* an O vacancy with added Cl near the interface of SiO2 on Si3N4, 0.2 Å into the amorphous Si3N4 from interface 1: HISS (remark: one site in one model; shallow levels aren't counted; the defect moves or rebonds away from this site) preferred charge state for a Fermi level at the valence band top of amorphous Si3N4 1 e, stable charge q with the Fermi energy at the amorphous Si3N4 conduction-band edge -1 e